Simulation summary

When heavily doped Si (Fd-3m) with Se substituting for 1.56% of the host atoms (7.7×10²⁰ cm⁻³) (periodic doping, neutral charge state, lattice vectors held at pristine r2SCAN values, -43m symmetry at the dopant) is calculated with DFT (r2SCAN) (remark: not checked against measurements), the ⟨dNN⟩ around Se is 2.538 Å, the Se off-center displacement is 0.00 Å and the avg. NN bond length of the replaced host atom (undoped) is 2.357 Å.